First-principles data

According to HSE12+SOC, Pt2TaSSe5 in P3m1 (-1.6% biaxial strain parallel to (0001)) has a density of states within about 0.2 eV of the Fermi level of 0.178 states/eV per atom.

According to DFT-HSE06, MnPb2O3 in Immm (remark: not the ground state; without LO-TO splitting) has a top optical phonon of 546 cm⁻¹.

At the r2SCAN+D3(BJ) level, Cd2SrRb2S4 in C2/m shows a lowest optical phonon at the zone centre (negative if imaginary) of 50.35 cm⁻¹, a mean electronic relative permittivity of 4.119 and a long-wavelength refractive index (mean over directions) of 2.030.

At the DFT-PBEsol level, NiAs-type titanium arsenide (P = 4 GPa) shows a resistivity times mean free path, ρλ (in the basal plane) of 16.60 10⁻¹⁶ Ω m² and a resistivity times mean free path, ρλ (along c) of 8.912 10⁻¹⁶ Ω m².